First-principles data

Compound & Space group & Case & Functional & Remark & Result \\
\hline
GaAl$_7$ & #65 & uniaxially strained by -3% along [010], zero transverse strain & MACE-MPA-0 (machine-learned potential) & - & energy relative to the unstrained cell 5.712 meV/atom; uniaxial stress, positive in tension -3.890 GPa \\
MnCoSn$_2$ & #225 & (111) in-plane biaxial strain of -2.4%, no out-of-plane cell relaxation & PBEsol & not the ground state; doubtful & energy relative to the unstrained cell -8.198 meV/atom \\
WMoTe$_4$ & - & 2D sheet, in-plane ε$_{xx}$ = ε$_{yy}$ = +1% & SevenNet-l3i5 (machine-learned potential) & - & energy relative to the unstrained cell 2.235 meV/atom; mean in-plane stress, positive in tension 0.956 N/m \\
ZnTiO$_3$ & #33 & +1.5% isotropic strain within the (001) plane & PBE & - & energy relative to the unstrained cell 3.004 meV/atom; mean in-plane stress, positive in tension 3.248 GPa \\
Os$_2$P$_2$NCl & #7 & uniaxially strained by -2.25% along [010], zero transverse strain & LDA & - & energy relative to the unstrained cell 10.42 meV/atom; uniaxial stress, positive in tension -11.03 GPa \\
Sc$_2$BiAlO$_6$ & #146 & uniaxial strain ∥ [0001]: +1% & WC & - & energy relative to the unstrained cell 0.614 meV/atom; uniaxial stress, positive in tension 1.615 GPa \\
AgAlB4C4 & P2/m & +0.5% uniaxial strain along [001] & PBE & - & energy relative to the unstrained cell -0.006 meV/atom; uniaxial stress, positive in tension 0.494 GPa \\
Ag$_2$TaSbO$_6$ & #148 & [1-100], [0001] shear strain component = +5.4% & PBE & - & energy relative to the unstrained cell 9.523 meV/atom; shear stress 4.586 GPa \\
Ga$_3$AlO$_6$ & #8 & +2% isotropic strain within the (001) plane & PBE & - & energy relative to the unstrained cell 8.155 meV/atom; mean in-plane stress, positive in tension 6.413 GPa \\
Y$_2$Sc$_3$N$_5$ & #166 & -4.5% isotropic strain within the (0001) plane & vdW-DF-C09 & - & energy relative to the unstrained cell 73.17 meV/atom; mean in-plane stress, positive in tension -22.39 GPa \\
B$_2$Nb$_2$SO$_7$ & #8 & (010) in-plane biaxial strain of -3%, no out-of-plane cell relaxation & PET-OMat-S (machine-learned potential) & - & energy relative to the unstrained cell 28.82 meV/atom; mean in-plane stress, positive in tension -15.85 GPa \\
Ti$_4$MoAl$_3$ & #8 & (100) in-plane biaxial strain of -3%, no out-of-plane cell relaxation & EAM (force field) & doubtful & energy relative to the unstrained cell 23.91 meV/atom; mean in-plane stress, positive in tension -7.792 GPa \\
AlB$_5$N$_6$ & #155 & uniaxial strain ∥ [11-20]: +1.6% & MACE-MPA-0+D3(BJ) (machine-learned potential) & - & energy relative to the unstrained cell 3.965 meV/atom; uniaxial stress, positive in tension 8.497 GPa \\
Sc2InN3 & I4/mmm & -1.5% biaxial strain in the (001) plane & WC & - & energy relative to the unstrained cell 6.892 meV/atom; mean in-plane stress, positive in tension -6.559 GPa \\
CoPb2TeO6 & Fm-3m & +2% biaxial strain in the (001) plane & PET-OMat-S (machine-learned potential) & not the ground state & energy relative to the unstrained cell 4.590 meV/atom; mean in-plane stress, positive in tension 2.832 GPa \\
GaSe & - & 2D sheet, in-plane ε$_{xx}$ = ε$_{yy}$ = +2.4% & MACE-MPA-0+D3(BJ) (machine-learned potential) & - & energy relative to the unstrained cell 9.947 meV/atom; mean in-plane stress, positive in tension 2.042 N/m \\
Li2AgAl3O6 & C2/m & -2.4% biaxial strain in the (001) plane, other dimensions held & PBE & - & energy relative to the unstrained cell 12.09 meV/atom; mean in-plane stress, positive in tension -8.516 GPa \\
cubic BaMoO$_3$ & - & (110) in-plane biaxial strain of +3%, no out-of-plane cell relaxation & MACE-MPA-0 (machine-learned potential) & - & energy relative to the unstrained cell 23.38 meV/atom; mean in-plane stress, positive in tension 8.342 GPa \\
GaPSe$_4$ & #82 & -1.2% isotropic strain within the (001) plane & RPBE & - & energy relative to the unstrained cell 0.560 meV/atom; mean in-plane stress, positive in tension -0.192 GPa \\
diamond (C) & - & +3% isotropic strain within the (110) plane & PET-OMat-S+D3(BJ) (machine-learned potential) & - & energy relative to the unstrained cell 36.06 meV/atom; mean in-plane stress, positive in tension 32.26 GPa \\
Zn$_4$S$_3$Te & #8 & (001) in-plane biaxial strain of -3%, no out-of-plane cell relaxation & SevenNet-0 (machine-learned potential) & - & energy relative to the unstrained cell 17.93 meV/atom; mean in-plane stress, positive in tension -4.508 GPa \\
Pb$_3$Zr$_2$TiO$_9$ & #6 & +1.6% isotropic strain within the (010) plane & PBE & - & energy relative to the unstrained cell 3.514 meV/atom; mean in-plane stress, positive in tension 2.314 GPa \\
Ni3GeSi & Cmcm & +4.5% shear strain between [001] and [100] & PET-OMat-S (machine-learned potential) & - & energy relative to the unstrained cell 7.941 meV/atom; shear stress 4.495 GPa \\
AlGaAs$_2$ & #115 & -1.6% isotropic strain within the (001) plane & PET-OMat-S (machine-learned potential) & - & energy relative to the unstrained cell 4.083 meV/atom; mean in-plane stress, positive in tension -1.759 GPa \\
Ta$_2$AsP & #187 & uniaxial strain ∥ [11-20]: +3% & SevenNet-0 (machine-learned potential) & - & energy relative to the unstrained cell 6.513 meV/atom; uniaxial stress, positive in tension 4.153 GPa \\
MoO$_3$ & - & 2D sheet, uniaxial strain of -1% in the sheet plane, transverse to the shortest primitive vector & PBE & - & energy relative to the unstrained cell 0.636 meV/atom; uniaxial stress, positive in tension -0.936 N/m \\
SiSn & #8 & +2% isotropic strain within the (001) plane & GFN1-xTB (tight binding) & - & energy relative to the unstrained cell 6.294 meV/atom; mean in-plane stress, positive in tension 1.830 GPa \\
SrCuSb & #194 & uniaxial strain ∥ [0001]: +1% & revPBE & - & energy relative to the unstrained cell 0.591 meV/atom; uniaxial stress, positive in tension 0.534 GPa \\
ZrMoN$_2$ & #187 & uniaxial strain ∥ [1-100]: -1% & PET-OMAD-S (machine-learned potential) & - & energy relative to the unstrained cell 1.012 meV/atom; uniaxial stress, positive in tension -2.998 GPa \\
ScGaO$_3$ & #8 & -1.6% isotropic strain within the (010) plane & r2SCAN & - & energy relative to the unstrained cell 6.313 meV/atom; mean in-plane stress, positive in tension -5.694 GPa \\
Hf$_2$TiMoSi$_2$ & #11 & -2.4% isotropic strain within the (010) plane & MACE-MPA-0 (machine-learned potential) & - & energy relative to the unstrained cell 15.01 meV/atom; mean in-plane stress, positive in tension -5.654 GPa \\
Sn4SSeTe2 & Pm & -0.8% biaxial strain in the (001) plane & r2SCAN & - & energy relative to the unstrained cell 0.535 meV/atom; mean in-plane stress, positive in tension -0.339 GPa \\